{"formula": "Sn₂InCuO₆", "sg": "R3", "xc": "DFT-PBEsol", "remark": "without LO-TO splitting", "highest-frequency Γ mode without LO–TO splitting [cm^-1]": 598}
{"formula": "RhZr₃Si₃Ge₂", "sg": "P-62m", "xc": "DFT-PBEsol", "remark": "without LO-TO splitting", "highest-frequency Γ mode without LO–TO splitting [cm^-1]": 344}
{"formula": "B5PAs2Sb2", "sg": "Imm2", "xc": "PET-OMat-S (machine-learned potential)", "remark": "without LO-TO splitting", "highest-frequency Γ mode without LO–TO splitting [cm^-1]": 715}
{"formula": "SnNi₄Zr", "sg": "F-43m", "xc": "DFT (LDA)", "remark": "without LO-TO splitting", "highest-frequency Γ mode without LO–TO splitting [cm^-1]": 376}
{"formula": "InHfMg₂", "sg": "P4/mmm", "xc": "SOGGA11", "remark": "without LO-TO splitting", "highest-frequency Γ mode without LO–TO splitting [cm^-1]": 247}
{"formula": "CuLa₃N₃", "sg": "P4/mmm", "xc": "PET-OMat-S (machine-learned potential)", "remark": "without LO-TO splitting", "highest-frequency Γ mode without LO–TO splitting [cm^-1]": 552}
{"formula": "HgNaFrS₂", "sg": "I-4m2", "xc": "DFT-r2SCAN", "remark": "without LO-TO splitting", "highest-frequency Γ mode without LO–TO splitting [cm^-1]": 274}
{"formula": "Al₂CaS₄", "sg": "I422", "xc": "DFT-r2SCAN", "remark": "without LO-TO splitting", "highest-frequency Γ mode without LO–TO splitting [cm^-1]": 520}
{"formula": "Ag2CdSiSeTe3", "sg": "Cm", "case": "-2.4% biaxial strain in the (100) plane", "xc": "DFT-PBEsol", "remark": "without LO-TO splitting", "highest-frequency Γ mode without LO–TO splitting [cm^-1]": 383}
{"formula": "GaCuMg₂Te₄", "sg": "I-42m", "xc": "DFT-r2SCAN", "remark": "without LO-TO splitting", "highest-frequency Γ mode without LO–TO splitting [cm^-1]": 276}
{"formula": "HfBa₆O₈", "sg": "Fm-3m", "xc": "DFT-PBEsol", "remark": "without LO-TO splitting", "highest-frequency Γ mode without LO–TO splitting [cm^-1]": 547}
{"formula": "CaZnOSe", "sg": "P63mc", "xc": "DFT-r2SCAN", "remark": "without LO-TO splitting", "highest-frequency Γ mode without LO–TO splitting [cm^-1]": 606}